1. Ti2CaSrO6 [Fm-3m, cubic]: LDA (remark: doubtful: the cell and its end members may not have kept one structure) E_mix (ref. SrTiO3 and CaTiO3, both Pm-3m) 2.754 meV atom⁻¹